B2GP-PLYP-D3(BJ)//ωB97X-D3(BJ) gives the gas-phase DI channel e⁻ + MoOCl₃ → 2e⁻ + MoCl₃⁺ + O (remark: not checked against measurements) a thermochemical reaction threshold ΔE(0 K) of 15.20 eV.
PBE0-D3(BJ)//ωB97X-D3(BJ) predicts that the gas-phase ion-pair formation e⁻ + HNEtMe → NHEt⁺ (rearranged) + CH3⁻ + e⁻ (parent molecule: ethylmethylamine) (remark: not checked against measurements) has a thermochemical reaction threshold ΔE(0 K) of 8.78 eV.
B2GP-PLYP-D3(BJ)//ωB97X-D3(BJ) gives the gas-phase ion-pair formation e⁻ + Si(iBu)Cl3 → SiCl3⁻ + iBu⁺ (rearranged) + e⁻ (remark: not checked against measurements) a thermochemical reaction threshold ΔE(0 K) of 7.46 eV.
ωB97M-V//ωB97X-D3(BJ) predicts that the gas-phase dissociative ionization e⁻ + Si(tBu)Cl2 → Si(tBu)Cl⁺ + Cl + 2 e⁻ (remark: not checked against measurements) has a thermochemical reaction threshold ΔE(0 K) of 11.35 eV.
r2SCAN-D4//ωB97X-D3(BJ) gives the Mo(C₄H₆)(CO)⁺ + CO + 2e⁻ channel in electron ionization of gas-phase Mo(C₄H₆)(CO)₂ (ligand: butadiene) (remark: not checked against measurements; a ground state's spin is unsure) a thermochemical reaction threshold ΔE(0 K) of 8.82 eV.
PBE0-D3(BJ)//ωB97X-D3(BJ) predicts that the gas-phase ion-pair formation e⁻ + AsEt3 → AsEt2⁻ + C2H5⁺ + e⁻ (remark: not checked against measurements) has a thermochemical reaction threshold ΔE(0 K) of 9.99 eV.
ωB97M-V//ωB97X-D3(BJ) gives the gas-phase dissociative electron attachment e⁻ + MeOCH2CH2OMe → CH3OCH2CH2O + CH3⁻ (parent molecule: 1,2-dimethoxyethane) (remark: not checked against measurements) a thermochemical reaction threshold ΔE(0 K) of 3.40 eV.
r2SCAN-D4//ωB97X-D3(BJ) gives the gas-phase DI channel e⁻ + FeCl(CO)₃ → 2e⁻ + Fe(CO)₃⁺ + Cl (remark: not checked against measurements; a ground state's spin is unsure) a thermochemical reaction threshold ΔE(0 K) of 11.28 eV.
PBE0-D3(BJ)//ωB97X-D3(BJ) predicts that the dissociative (e,2e) reaction of gas-phase AlClBr₂ leading to neutral AlClBr and the Br⁺ ion (remark: not checked against measurements) has a thermochemical reaction threshold ΔE(0 K) of 15.86 eV.
PBE0-D3(BJ)//ωB97X-D3(BJ) predicts that the gas-phase dissociative ionization e⁻ + GeMe3 → GeMe2⁺ + CH3 + 2 e⁻ (remark: not checked against measurements) has a thermochemical reaction threshold ΔE(0 K) of 9.86 eV.
r2SCAN-D4//ωB97X-D3(BJ) predicts that the gas-phase ion-pair formation e⁻ + IrOBr3 → IrBr3⁺ + O⁻ + e⁻ (remark: not checked against measurements; a ground state's spin is unsure) has a thermochemical reaction threshold ΔE(0 K) of 11.63 eV.
CCSD(T)//ωB97X-D3(BJ) predicts that the gas-phase ion-pair formation e⁻ + SCl2 → SCl⁺ + Cl⁻ + e⁻ (remark: not checked against measurements) has a thermochemical reaction threshold ΔE(0 K) of 8.58 eV.
PBE0-D3(BJ)//ωB97X-D3(BJ) gives the loss of H⁻ from CdH₂ on gas-phase electron attachment to leave neutral CdH (remark: not checked against measurements) a thermochemical reaction threshold ΔE(0 K) of 2.34 eV.
ωB97M-V//ωB97X-D3(BJ) gives the gas-phase dissociative ionization e⁻ + AlCl(OMe) → AlCl⁺ + OCH3 + 2 e⁻ (remark: not checked against measurements) a thermochemical reaction threshold ΔE(0 K) of 11.86 eV.
CCSD(T)//ωB97X-D3(BJ) gives the SiF₂⁺ + SiH₃ + 2e⁻ channel in electron ionization of gas-phase Si(SiH₃)F₂ (remark: not checked against measurements) a thermochemical reaction threshold ΔE(0 K) of 11.92 eV.
ωB97M-V//ωB97X-D3(BJ) gives the gas-phase DI channel e⁻ + CHF₂CF₂ → 2e⁻ + CHF₂CF⁺ + F (parent molecule: 1,1,2,2-tetrafluoroethyl radical) (remark: not checked against measurements) a thermochemical reaction threshold ΔE(0 K) of 14.72 eV.
PBE0-D3(BJ)//ωB97X-D3(BJ) predicts that the gas-phase ion-pair formation e⁻ + Zr(SiMe3)Cl3 → ZrCl3⁻ + SiMe3⁺ + e⁻ (remark: not checked against measurements; a ground state's spin is unsure) has a thermochemical reaction threshold ΔE(0 K) of 7.32 eV.
CCSD(T)//ωB97X-D3(BJ) gives the gas-phase dissociative electron attachment e⁻ + SiH2(OMe)2 → SiH2(OMe)⁻ + OCH3 (remark: not checked against measurements) a thermochemical reaction threshold ΔE(0 K) of 3.80 eV.
PBE0-D3(BJ)//ωB97X-D3(BJ) gives the gas-phase dissociative ionization e⁻ + Ga(EtCp)Me2 → Ga(EtCp)Me + CH3⁺ + 2 e⁻ (remark: not checked against measurements) a thermochemical reaction threshold ΔE(0 K) of 13.05 eV.
PBE0-D3(BJ)//ωB97X-D3(BJ) predicts that the gas-phase dissociative ionization e⁻ + RuHF3 → RuHF2⁺ + F + 2 e⁻ (remark: not checked against measurements; a ground state's spin is unsure) has a thermochemical reaction threshold ΔE(0 K) of 13.57 eV.
ωB97M-V//ωB97X-D3(BJ) predicts that the RuBr₂⁺ + CO + 2e⁻ channel in electron ionization of gas-phase RuBr₂(CO) (remark: not checked against measurements; a ground state's spin is unsure) has a thermochemical reaction threshold ΔE(0 K) of 10.63 eV.
r2SCAN-D4//ωB97X-D3(BJ) gives the gas-phase dissociative ionization e⁻ + TiCl3(OMe) → TiCl3 + OCH3⁺ (rearranged) + 2 e⁻ (remark: not checked against measurements) a thermochemical reaction threshold ΔE(0 K) of 11.60 eV.
r2SCAN-D4//ωB97X-D3(BJ) gives the gas-phase DI channel e⁻ + IrF(NH₂) → 2e⁻ + Ir(NH₂)⁺ + F (remark: not checked against measurements; a ground state's spin is unsure) a thermochemical reaction threshold ΔE(0 K) of 12.98 eV.
CCSD(T)//ωB97X-D3(BJ) predicts that the dissociative (e,2e) reaction of gas-phase RuF₂(OH) leading to neutral RuF(OH) and the F⁺ ion (remark: not checked against measurements) has a thermochemical reaction threshold ΔE(0 K) of 20.81 eV.